Simulation summary

Calculations on ScTiO₃ (Pmn2₁, No. 31) with DFT (PBEsol) yield an E_f of -3.2 eV atom⁻¹.
With HSE06 hybrid DFT, we obtain for Cs3NaTe4 (Immm) (-1.6% uniaxial strain along [001]) an a of 5.908 angstrom, a lattice constant b of 6.621 angstrom, a c-axis length of 20.27 angstrom, a mass density of 3.904 g/cm^3, a mean nearest-neighbour (NN) spacing of 3.248 angstrom and a minimum first-shell coordination distance d_min of Cs of 3.861 angstrom.
With r2SCAN meta-GGA, we obtain for BeHg3S4 (P-43m) a strong-absorption onset (α = 10 μm⁻¹) of 2.342 eV, a reflectivity R(λ = 589 nm) of 26.41 %, a real part of the complex refractive index at 589 nm of 3.066, an extinction coefficient κ (λ = 589 nm) of 0.364, a real part of the complex refractive index at 193 nm of 2.303 and an extinction coefficient κ (λ = 193 nm) of 1.462.
Calculations on CdZn6S7 (R3m) with BEEF-vdW (remark: doubtful: it includes the strain energy of another functional's geometry) yield an E_f of -0.8 eV atom⁻¹.
With r2SCAN meta-GGA, we obtain for Cs₃TeO₄F (I4/mcm, No. 140) a single-crystal elastic constant C33 of 40.82 GPa, a single-crystal elastic constant C44 of 16.69 GPa, a ν (Hill average) of 0.274, a longitudinal sound velocity v_l (polycrystalline) of 2.947 km s⁻¹, an aggregate shear-wave velocity V_S of 1.645 km s⁻¹ and a Debye temperature Θ_D from the average sound velocity of 189.6 K.
Calculations on PdPtMnTe₆ (P312, No. 149) with MACE-MPA-0 (machine-learned potential) yield a V/N of 26 Å^3/atom.
With r2SCAN meta-GGA, we obtain for Sc₃BiO₇ (Cmcm, No. 63) a computed minimum direct band gap of 2.201 eV.
Calculations on TaCoTe₅ (Cmcm, No. 63) with PBEsol+DMFT yield a maximum PM-phase persistent d-shell moment of 0.110 μ_B, a largest instantaneous d-shell magnetic moment of 1.320 μ_B and a mass enhancement factor of 1.103.
Calculations on Cr₅Al₂CN₂ (R-3m, No. 166) (ferromagnetic (11-20) planes stacked antiferromagnetically) with GAM yield a total magnetic moment per atom of 0.0 Bohr magnetons per atom.
Calculations on rock-salt NaCl (Fm-3m) (+2.25% biaxial strain in the (110) plane, other dimensions held) with GW (G0W0 from PBE) yield a computed bandgap energy of 7.8 eV. Measurements on unstrained NaCl (Fm-3m) find a band gap of 9.0 eV (approximate, optical absorption).
Calculations on Hf6CrOsRu4 (Immm) with PET-OMat-S (machine-learned potential) yield an E_f of -0.6 eV atom⁻¹.
Calculations on Mo₄AlRuN₂ (P-6m2, No. 187) (-1% uniaxial strain parallel to [11-20]) with r2SCAN meta-GGA yield a c-axis length of 14.63 angstrom, a mass density of 8.911 g/cm^3, a mean nearest-neighbour (NN) spacing of 2.302 angstrom, a minimum first-shell coordination distance d_min of N of 2.136 angstrom, a first-shell N bond distance (max.) of 2.192 angstrom and a mean transverse strain ε_trans of 0.367 %.
Calculations on Li₆PO₅I (F-43m, No. 216) ((001)-plane biaxial strain: +3%, cell clamped out of plane) with DD-PBE0 yield a computed minimum direct band gap of 7.979 eV.
With optB88-vdW, we obtain for MoFeIrGe (R3m, No. 160) a total magnetic moment per atom of 0.0 Bohr magnetons per atom.
With HSE06 hybrid DFT, we obtain for V3Ga (P63/mmc) (remark: doubtful: the average over energy may be far from the value at the Fermi level itself, and can even change the other way) a DOS near E_F (about ±0.2 eV) of 0.705 states/eV per atom.
With r²SCAN+D3(BJ), we obtain for C₈H₆I₄ (P-1, No. 2) (P = 4.5 GPa) (remark: without LO-TO splitting) an ω_max(Γ) of 3200 cm-1.
With BEEF-vdW, we obtain for purple gold (AuAl₂) ((111)-plane biaxial strain: +2%, cell clamped out of plane) a DOS near E_F (about ±0.2 eV) of 0.318 states/eV per atom, a mean Fermi velocity ⟨v_F⟩ of 10.71 10⁵ m/s, an energy difference ΔE with respect to the unstrained lattice of 9.462 meV per atom and an average in-plane stress (tensile positive) of 3.984 GPa.
With DFT-LDA, we obtain for HfPt₈ (I4/mmm, No. 139) a DOS near E_F (about ±0.2 eV) of 0.935 states/eV per atom.
With r2SCAN meta-GGA, we obtain for Pd₄Cu₅ (Immm, No. 71) a lowest Γ-point phonon frequency excluding acoustic modes (imaginary reported as negative) of 21.31 cm-1.
Calculations on V₅Al₄ (I4/mmm, No. 139) (+0.5% biaxial strain parallel to (110)) with DFT (PBEsol) yield a V/N of 14 Å^3/atom.
Calculations on ordered SnSe₁.₂₅S₀.₇₅ (Pm, No. 6) with vdW-DF2 (remark: doubtful) yield a directionally averaged hole effective mass (harmonic mean) of 1.129 m_e.
Calculations on SrMg₂AlGe (I4mm, No. 107) with DFT (PBEsol) yield a V/N of 24 Å^3/atom.
With r2SCAN meta-GGA, we obtain for Hf₆Ga₂B (P4/mmm, No. 123) a mass density of 11.82 g/cm^3, a mean nearest-neighbour (NN) spacing of 2.609 angstrom, an a of 4.466 angstrom, a c-axis length of 8.601 angstrom and an average B-site bond length (6 nearest neighbors) of 2.250 angstrom.
Calculations on Co₂Ir₃Al₄ (Pmmm, No. 47) (UUD spin structure) with DFT-LDA yield a total magnetic moment per atom of 0.1 Bohr magnetons per atom.